Calculated properties

We ran HSE06 hybrid DFT on oxygen vacancy in amorphous In–Zn–O (In:Zn = 1:1) (remark: a learned potential made the glass; not checked against measurements) and found that its σ(E_m) for long-range migration from the deepest site, over samples, q = +2 is 0.13 eV.